DFT results

electron-impact dissociative attachment of SF$_4$Cl gas forming SF$_3$Cl and F⁻ was studied in r2SCAN-D4//ωB97X-D3(BJ) (remark: not checked against measurements), where its thermochemical threshold at 0 K equals -1.10 eV.
the gas-phase dissociative electron attachment e⁻ + B(SiCl3)Cl2 → B(SiCl3)Cl + Cl⁻ was studied in B2GP-PLYP-D3(BJ)//ωB97X-D3(BJ) (remark: not checked against measurements), where its thermochemical threshold at 0 K equals 1.51 eV.
the gas-phase dissociative ionization e⁻ + HfCp2(OH) → HfCp(OH)⁺ + Cp + 2 e⁻ was studied in PBE0-D3(BJ)//ωB97X-D3(BJ) (remark: not checked against measurements), where its thermochemical threshold at 0 K equals 10.31 eV.
the ionizing electron–RuF3(NH2) collision in the gas phase that yields the RuF3 cation, a neutral NH2 fragment and 2 free electrons was studied in CCSD(T)//ωB97X-D3(BJ) (remark: not checked against measurements; a ground state's spin is unsure), where its thermochemical threshold at 0 K equals 13.19 eV.
Within CCSD(T)//ωB97X-D3(BJ), the gas-phase dissociative ionization e⁻ + MeNHNH2 → CH3NHNH + H⁺ + 2 e⁻ (parent molecule: methylhydrazine) is found to have a thermochemical threshold at 0 K of 17.03 eV.
Within ωB97M-V//ωB97X-D3(BJ), the gas-phase dissociative ionization e⁻ + TaCl2(OH) → TaCl(OH) + Cl⁺ + 2 e⁻ (remark: not checked against measurements; a ground state's spin is unsure; spin-contaminated) is found to have a thermochemical threshold at 0 K of 18.05 eV.
the gas-phase dissociative ionization e⁻ + SnEtCl3 → SnEtCl2⁺ + Cl + 2 e⁻ was studied in B2GP-PLYP-D3(BJ)//ωB97X-D3(BJ) (remark: not checked against measurements), where its thermochemical threshold at 0 K equals 11.34 eV.
the gas-phase ion-pair formation e⁻ + GaCl(NEt2) → GaCl⁻ + NEt2⁺ (rearranged) + e⁻ was studied in ωB97M-V//ωB97X-D3(BJ) (remark: not checked against measurements), where its thermochemical threshold at 0 K equals 5.66 eV.
Within B2GP-PLYP-D3(BJ)//ωB97X-D3(BJ), the process GaHF(g) + e⁻ → GaF(g) + H⁺(g) + 2e⁻ (remark: not checked against measurements) is found to have a thermochemical threshold at 0 K of 14.37 eV.
Within B2GP-PLYP-D3(BJ)//ωB97X-D3(BJ), the gas-phase ion-pair formation e⁻ + InMe(NiPr2) → In(NiPr2)⁺ + CH3⁻ + e⁻ (remark: not checked against measurements) is found to have a thermochemical threshold at 0 K of 7.31 eV.
the gas-phase DEA pathway of Co(CO)$_2$(NO)(N$_2$) with Co(CO)$_2$(N$_2$)⁻ as the ionic fragment and NO as the neutral fragment was studied in B2GP-PLYP-D3(BJ)//ωB97X-D3(BJ) (remark: not checked against measurements; the double hybrid and the other functionals disagree), where its thermochemical threshold at 0 K equals -3.06 eV.
Within r2SCAN-D4//ωB97X-D3(BJ), the gas-phase dissociative electron attachment e⁻ + SO2F → SO2⁻ + F (remark: not checked against measurements) is found to have a thermochemical threshold at 0 K of 0.87 eV.
the gas-phase dissociative electron attachment e⁻ + Bi(OMe) → Bi⁻ + OCH3 was studied in CCSD(T)//ωB97X-D3(BJ) (remark: not checked against measurements), where its thermochemical threshold at 0 K equals 1.11 eV.
Within PBE0-D3(BJ)//ωB97X-D3(BJ), the gas-phase dissociative electron attachment e⁻ + HtBu-amd → (CH3)3CNHC(CH2)NC(CH3)3 + H⁻ (parent molecule: N,N'-di-tert-butylacetamidine) (remark: not checked against measurements) is found to have a thermochemical threshold at 0 K of 3.35 eV.
the gas-phase dissociative ionization e⁻ + RuEt(CO)2 → Ru(CO)2 + C2H5⁺ + 2 e⁻ was studied in CCSD(T)//ωB97X-D3(BJ) (remark: not checked against measurements), where its thermochemical threshold at 0 K equals 10.58 eV.
the reaction SiBr$_2$I$_2$(g) + e⁻ → SiBrI$_2$⁺(g) + Br(g) + 2e⁻ was studied in r2SCAN-D4//ωB97X-D3(BJ) (remark: not checked against measurements), where its thermochemical threshold at 0 K equals 10.95 eV.